Simulation summary

r²SCAN run on SrLaMgNbO6 (Pc) finished: formation energy = -3.33 eV per atom
phonons alone in PBEsol, with the spins held in order, at 300 K run on Fe₂Si (#164) finished: phonon-limited mean free path of electrons at 300 K = 8.3 nm, phonon-limited resistivity at 300 K = 25.22 μΩ cm